DFT results

We ran PBE0-D3(BJ)//ωB97X-D3(BJ) on gaseous Sn(OH)(acac) (name: (acetylacetonato)(hydroxo)tin) (remark: not checked against measurements) and found that its vertical ionization energy is 8.77 eV, its adiabatic IE is 8.10 eV, its vertical electron affinity (VEA) is 0.24 eV, its adiabatic electron affinity (EA_a) is 0.63 eV and its vertical detachment energy of the anion is 1.04 eV.